Simulation summary

Formula & System & Method & Remark & Interlayer binding energy [meV/Å²] \\
\hline
parallel bilayer WSe$_{2}$ on the sliding pathway with initial state AbA BcB and final state AbA CaC & at -1% biaxial strain, sites lettered from the bottom, anions in capitals & DFT-LDA & not checked against measurements; the LDA lacks long-range dispersion & 12.40 \\